Computed values

Q: What does r2SCAN+SOC give for NbW2C2 (R-3m)?
A: The density of states within about 0.2 eV of the Fermi level is 0.394 states/eV per atom.

Q: What does PBEsol give for VPbO2 (R-3m, No. 166) (+3% uniaxial strain along [1-100], other dimensions held)?
A: The density of states within about 0.2 eV of the Fermi level is 0.942 states/eV per atom, the mean Fermi velocity is 2.192 10⁵ m/s, the spin polarisation near the Fermi level is 90.26 %, the largest spin moment on one atom is 1.496 μB and the uniaxial stress, positive in tension is 4.086 GPa.

Q: What does r2SCAN+SOC give for Zn2C (P63/mmc) (on the lattice of Al2C)?
A: The density of states within about 0.2 eV of the Fermi level is 0.425 states/eV per atom.

Task: estimate the optB88-vdW result for LaW2Al4 (I4/mmm).
Answer: density of states within about 0.2 eV of the Fermi level 0.531 states/eV per atom